DFT results

* reaction RhO(Cp)* → RhO* + (Cp)* on Rh(100): rev-vdW-DF2 Rh-C separation at the saddle point for the dissociating bond 2.86 Å, TS imaginary mode frequency with a frozen slab (absolute value) 87 cm^-1, transition-state net Bader charge of the adsorbate -0.75 e, ZPE correction to the forward barrier -0.01 eV